Simulation summary

* Hf<sub>0.5</sub>Zr<sub>0.5</sub>O<sub>2</sub> (Pbcn, SG 60) with magnesium at 3.12% of cation sites, charge neutrality being kept by oxygen vacancies at 1.56% of oxygen sites, stress-free, one quasi-random Zr16Hf15MgO63 cell: PBEsol (remark: not checked against measurements) total energy difference with respect to the polar Pca2_1 polymorph 96.9 meV per formula unit